Formula	Symmetry	System	Method	Result	lab value
cubic VCo intermetallic	Pm3̄m, No. 221	non-spin-polarized	r2SCAN meta-GGA	crystallographic density D_x 7.85 g/cm3; cohesive energy 4.55 eV atom⁻¹; DOS(E_F) 2.461 per eV per atom	-
tetragonal SrRuB (strontium ruthenium boride)	P4/nmm, No. 129	-	r2SCAN meta-GGA	crystallographic density D_x 4.63 g/cm3; cohesive energy 5.09 eV atom⁻¹	-
alpha-Ta₃Ge	-	-	DFT-LDA	crystallographic density D_x 15.37 g/cm3; formation energy with respect to competing phases 21 meV per atom; DOS(E_F) 0.63 per eV per atom	density = 14.83 g/cm³ (Fe3P type, X-ray density, X-ray powder diffraction)
tetragonal Cs₂TeO₂F₄	I4/mmm, No. 139	-	r2SCAN+rVV10	crystallographic density D_x 4.45 g/cm3; formation energy with respect to competing phases 12 meV per atom; cohesive energy 3.77 eV atom⁻¹	-
tetragonal In₄PbBi₃ intermetallic	I4/mcm, No. 140	-	r2SCAN+rVV10	crystallographic density D_x 9.23 g/cm3; formation energy with respect to competing phases 53 meV per atom; cohesive energy 2.64 eV atom⁻¹; DOS(E_F) 0.41 per eV per atom	-
BaZnB2O5	C2	-	r2SCAN meta-GGA	crystallographic density D_x 4.27 g/cm3; formation energy with respect to competing phases 3 meV per atom; cohesive energy 5.96 eV atom⁻¹	-
orthorhombic Sr₈Cu₇ZnF₃₂ (strontium copper zinc fluoride)	Immm, No. 71	-	r2SCAN+U	crystallographic density D_x 4.45 g/cm3; formation energy with respect to competing phases 8 meV per atom	-
orthorhombic AuGeTe	Pca2₁, No. 29	-	r2SCAN meta-GGA	crystallographic density D_x 9.33 g/cm3; formation energy with respect to competing phases 44 meV per atom; cohesive energy 3.22 eV atom⁻¹; DOS(E_F) 0.48 per eV per atom	-
triclinic Hg₈Cd₇CrTe₈S₈	P1, No. 1	-	r2SCAN+rVV10	crystallographic density D_x 6.58 g/cm3; formation energy with respect to competing phases 133 meV per atom; cohesive energy 2.35 eV atom⁻¹	-
B8 AlAs	-	-	r2SCAN meta-GGA	crystallographic density D_x 4.68 g/cm3; formation energy with respect to competing phases 318 meV per atom; cohesive energy 3.54 eV atom⁻¹; DOS(E_F) 0.14 per eV per atom	AlAs (F-43m): cohesive energy = 178 kcal/mol (four-coordinate structure); AlAs (zincblende, F-43m): density = 3.717 g/cm³ (300 K)
monoclinic Cu₁₂AuO₄(PO₄)₃	Cm, No. 8	-	r2SCAN meta-GGA	crystallographic density D_x 5.67 g/cm3; formation energy with respect to competing phases 178 meV per atom; cohesive energy 4.34 eV atom⁻¹	-
BaSrFe4O8	P-31m	-	r2SCAN+U	crystallographic density D_x 4.59 g/cm3; formation energy with respect to competing phases -4 meV per atom	-